DFT results

SrCuAs (space group P-6m2) was studied in r²SCAN, where its incompressibility equals 64 GPa.
MgYNi2Si2 (space group P-3m1) was studied in PBEsol, where its incompressibility equals 121 GPa.
La2Ni4P3 (space group I-4m2) was studied in MACE-MPA-0 (machine-learned potential), where its incompressibility equals 121 GPa.
Within PET-MAD-S 1.6 (machine-learned potential), radium telluride (RaTe) (space group Fm-3m) is found to have an incompressibility of 22 GPa.
NbSn2 (space group I4/mcm) was studied in HSE06, where its incompressibility equals 109 GPa.
Within PET-MAD-S 1.6 (machine-learned potential), Sc3As2S (space group Immm) is found to have an incompressibility of 85 GPa.
Ca5Ag4Zn (space group P4/mmm) was studied in MACE-MPA-0 (machine-learned potential), where its incompressibility equals 31 GPa.
TaRh3 (space group R-3m) was studied in MACE-MPA-0 (machine-learned potential), where its incompressibility equals 283 GPa.
Within PBEsol, CoNi2Cu (space group R-3m) is found to have an incompressibility of 215 GPa.
Within MACE-MPA-0+D3(BJ) (machine-learned potential), Be2Ge2PAs3 (space group C2) is found to have an incompressibility of 91 GPa.
Rh2NiInC (space group P4/mmm) was studied in r²SCAN, where its incompressibility equals 223 GPa.
Pd6SiSb2 (space group P-62m) was studied in PBEsol, where its incompressibility equals 157 GPa.
Within Stillinger-Weber (force field), ZnCd2HgTe4 (space group P-42m) is found to have an incompressibility of 45 GPa.
Within PBEsol, ScPdAu4 (space group C2/m) is found to have an incompressibility of 164 GPa.
In2AlGaSSe3 (space group Pm) was studied in r²SCAN+D3(BJ), where its incompressibility equals 28 GPa.
Within PBEsol, Ba2CaMgCd2P2As2 (space group Cm) is found to have an incompressibility of 51 GPa.
MgPd5Zn2 (space group I4/mmm) was studied in PET-OMAD-S (machine-learned potential), where its incompressibility equals 146 GPa.
Within r²SCAN, PbGe3O8 (space group P2) is found to have an incompressibility of 222 GPa.
Within PET-OMat-S (machine-learned potential), La4YIn5 (space group P4/mmm) is found to have an incompressibility of 49 GPa.
Rh4Cu (space group R-3m) was studied in PBEsol, where its incompressibility equals 265 GPa.
HfPtZn (space group Cmcm) was studied in PBEsol, where its incompressibility equals 176 GPa.
FeNi2Pt4 (space group Immm) was studied in SevenNet-0 (machine-learned potential), where its incompressibility equals 218 GPa.
Within PBEsol, Fr2KCl3 (space group P-3m1) is found to have an incompressibility of 15 GPa.
Within MACE-MPA-0 (machine-learned potential), NbCr6Sn3Ge3 (space group P3m1) is found to have an incompressibility of 129 GPa.